| Crystal | Symmetry | Case | Method | Remark | Result |
|---|---|---|---|---|---|
| Sn3WO6 | R-3 | - | HSE06 | the crystal is unstable | decomposition energy per O2 released 3.65 eV per molecule |
| AlIr2O6 | P42/mnm | species: O2 | r2SCAN | - | decomposition energy per O2 released 0.95 eV per molecule; mass loss as O2 in the first decomposition step 1.6 % |
| Sr2NiIrO6 | I4/m | - | r2SCAN | - | decomposition energy per O2 released 3.22 eV per molecule; mass loss as O2 in the first decomposition step 2.5 % |
| PbTi2O5 | Pmmn | - | r²SCAN+U | the crystal is unstable | decomposition energy per O2 released 3.88 eV per molecule |
| silver(I) arsenate (Ag3AsO4) | P-43n | - | HSE06 | - | decomposition energy per O2 released 1.82 eV per molecule; mass loss as O2 in the first decomposition step 3.5 % |
| CsSn4O8 | I4/m | - | r2SCAN | the crystal is unstable | decomposition energy per O2 released 3.66 eV per molecule |
| CaVSiO5 | C2/c | - | r²SCAN+U | - | decomposition energy per O2 released 4.34 eV per molecule; mass loss as O2 in the first decomposition step 3.6 % |
| AgAlSi3O8 | P-1 | species: O2 | r2SCAN | - | decomposition energy per O2 released 3.43 eV per molecule; mass loss as O2 in the first decomposition step 3.0 % |